Calculated properties

* a-SiO2 with a surface fluorine concentration of 4.1 at./nm², etch step (*O)2SiF2 + CF3(g) → (*O)SiF2(CF3) + *O• (CF3• breaking the Si-O back bond, from the Si side), initial bond lengths of one Si at the site: Si–F 1.56, 1.58 Å and Si–O 1.60, 1.61 Å, 1.61 Å bond cleaved, 1.45 nm² cell: r2SCAN+rVV10 (remark: not checked against measurements; one patch of a glass that a learned potential made; one site of one small amorphous model; the surface is metastable, as it has a lower form) adsorption energy before reaction (negative if bound) -0.34 eV
* (2×1) Si(100) with Cl on every dimer atom, one each, etch step Cl(g) → Cl (on its neighbour Si), with the surface's Si-Si parted (the first reaction of Cl• near the C-Si back bond of (*Si)2CCl2; once the site has reacted with 1 Cl2; C in place of the reacting Si atom), 1.18 nm² supercell: r2SCAN+rVV10 (remark: not checked against measurements; includes the strain of a crowded layer; without the halogen atom's spin-orbit coupling) adsorption energy before reaction (negative if bound) -0.35 eV
* pristine CoSi2(111) with its top three atomic layers stacked Si/Co/Si, etch step CF4(g) → CF3 (on 1 Co) + F (on 1 Si) (CF4 breaking its C-F bond), 1.10 nm² supercell: r2SCAN+rVV10 (remark: not checked against measurements) adsorption energy before reaction (negative if bound) -0.16 eV, reaction energy (from the separated reactants to the product) -1.23 eV, energy of the same dissociation (from the separated reactants to its lowest product found, which may be bonded otherwise than in the equation) -1.61 eV
* β-phase Si3N4(0001) with surface group densities of 6.0 nm⁻² (NH2) and 6.0 nm⁻² (NH), reaction N-SiH2(NEt2)* + NH2 → N-SiH2(NH2)* + NEt2 (ligand's substitution by a radical; following N-H* + SiH2(NEt2)2 → N-SiH2(NEt2)* + HNEt2; the grafted Si is bonded to one NH of the surface), 1.50 nm² supercell: HSE06-D3(BJ)//r2SCAN+rVV10 with a CCSD(T) cluster correction (remark: not checked against measurements; the surface has already gained unpaired spins) adsorption energy before reaction (negative if bound) -0.21 eV
* bare wurtzite ZnO(10-10), reaction H2O → OH* + H* (dissociative adsorption), 1.34 nm² cell: RPBE//r2SCAN+rVV10 (remark: not checked against measurements) adsorption energy before reaction (negative if bound) -0.73 eV, reaction energy (from the separated reactants to the product) -0.85 eV
* bare Ge(111), with adatoms and rest atoms (2×2), etch step XeF2(g) → 2 F (each on 1 Ge) + Xe (near the surface, with no covalent bond to it) (XeF2 breaking its Xe-F bond), cell area 1.66 nm²: r2SCAN+rVV10 (remark: not checked against measurements) adsorption energy before reaction (negative if bound) -0.37 eV, reaction energy (from the separated reactants to the product) -5.22 eV
* Si0.5Ge0.5(100)-(2×1), with one Cl on each dimer atom, etch step H(g) → H (on the site's neighbour Si), with the surface's Si-Si parted (the first reaction of H• near the Ge-Si back bond of (*Ge)(*Si)(*SiCl)GeCl), near the site: one Si that starts bonded to Si at 2.35, Si at 2.37, Si at 2.38 and Ge at 2.41 Å, 1.22 nm² cell: HSE06-D3(BJ)//r2SCAN+rVV10 with a ωB97M-V cluster correction (remark: not checked against measurements; one random arrangement of the alloy) adsorption energy before reaction (negative if bound) -0.03 eV, reaction energy (from the separated reactants to the product) -0.98 eV
* H-covered GaN(000-1), reaction SiH2(g) + H* → SiH3* (insertion in a surface bond) at a surface N atom, H on three top atoms in four, 1.05 nm² cell: RPBE//r2SCAN+rVV10 (remark: not checked against measurements; a structure isn't fully relaxed) adsorption energy before reaction (negative if bound) -2.00 eV, reaction energy (from the separated reactants to the product) -2.41 eV
* (100) surface of LiF, ligand transfer F* + BBr3 → Br* + BFBr2, which hands Br to a top Li atom (originally bonded to 5 F), 1.18 nm² supercell: rev-vdW-DF2//r2SCAN+rVV10 (remark: not checked against measurements) adsorption energy before reaction (negative if bound) -0.66 eV, reaction energy (from the separated reactants to the separated products) -0.23 eV, reaction energy (from the separated reactants to the adsorbed products, before desorption) -0.53 eV, desorption energy of the gaseous product 0.30 eV